{"formula": "La2YHf", "sg": "Pmmm, No. 47", "xc": "DFT-r2SCAN", "density [g/cm³]": 7.213, "mean distance to the nearest neighbour [Å]": 3.416, "lattice constant a [Å]": 3.590, "lattice constant b [Å]": 4.791, "lattice constant c [Å]": 7.297, "mean distance from the Hf site to its 12 nearest neighbours [Å]": 3.489}
{"formula": "CdPbF6", "sg": "R-3, No. 148", "xc": "DFT (LDA)", "volume [Å³/atom]": 14.3}
{"formula": "ordered Hf0.5Ti0.5O2", "sg": "I4_1md, No. 109", "case": "[001] axis strained uniaxially by +1.2%", "xc": "DFT-r2SCAN", "energy relative to the unstrained cell [meV/atom]": 2.037, "uniaxial stress, positive in tension [GPa]": 4.704}
{"formula": "Sn2BiSbSe5", "sg": "Cm, No. 8", "xc": "DFT-PBEsol", "volume [Å³/atom]": 28.0}
{"formula": "Cs2PdH2", "sg": "I4/mmm", "xc": "DFT-r2SCAN", "mean electron mass [m_e]": 0.39}
{"formula": "Rb2Cu2HfS4", "sg": "C222, No. 21", "case": "[001] axis strained uniaxially by -1.5%", "xc": "HSEsol", "remark": "doubtful: the k-points may have missed a band edge, or a crossing of bands", "theoretical band gap [eV]": 3.18}
{"formula": "Ga3NPSb", "sg": "P3m1, No. 156", "case": "P = 4 GPa", "xc": "DFT-r2SCAN", "lattice constant a [Å]": 3.720, "lattice constant c [Å]": 9.448, "density [g/cm³]": 5.513, "mean distance to the nearest neighbour [Å]": 2.189, "shortest distance from Ga to its first shell of neighbours [Å]": 1.936, "longest distance from Ga to its first shell of neighbours [Å]": 2.506}
{"formula": "two-layer pseudowollastonite (CaSiO3)", "sg": "C2/c", "case": "+2% biaxial strain in the (001) plane", "xc": "evGW0@r²SCAN", "theoretical band gap [eV]": 7.54}
{"formula": "CaPb3Se4", "sg": "Cmmm", "xc": "DD-RSH-CAM+SOC", "theoretical band gap [eV]": 0.31}
{"formula": "Ni4GaAlSn2", "sg": "Pmmm, No. 47", "xc": "DFT-PBEsol", "elastic Debye temperature [K]": 307.5}
{"formula": "HfNiCuIn", "sg": "F-43m, No. 216", "case": "biaxially strained by -1% in the (001) plane", "xc": "PET-OMat-S (machine-learned potential)", "volume [Å³/atom]": 15.7}
{"formula": "InGaAl2N4", "sg": "C2/m, No. 12", "xc": "DFT-HSE06", "remark": "without LO-TO splitting", "top optical phonon [cm-1]": 718}